## Al3Zr (I4/mmm), random distribution of Cl on the Zr sublattice, Strukturbericht D023, 5.8 defects/100 lattice sites = 23% of Zr sites
PBEsol results
remark: many defects may have changed form on relaxing
typical distance from Cl to the nearest Cl: 3.14 Å
typical distance from Cl to the nearest Zr: 4.08 Å
typical distance from Cl to the nearest Al: 2.41 Å
typical distance from Zr to the nearest Zr: 3.99 Å
typical distance from Zr to the nearest Al: 2.82 Å
typical distance from Al to the nearest Al: 2.77 Å